First-principles data

Li$_{10}$Hg$_2$S$_7$ (space group Fmm2, No. 42) by DFT (LDA) → net magnetic moment μ 0.00 Bohr magnetons per atom
Cs$_2$CuO$_2$ (space group Ibam, No. 72) by r²SCAN+rVV10 → heat of formation -1.06 eV atom⁻¹
KBe$_2$F$_5$ (space group C2, No. 5) by DFT (r2SCAN) → volume 12.9 A^3/atom
Na$_2$TiF$_6$ (disodium hexafluorotitanate) (space group P$\bar{3}$1m, No. 162) by DFT (r2SCAN) → net magnetic moment μ 0.00 Bohr magnetons per atom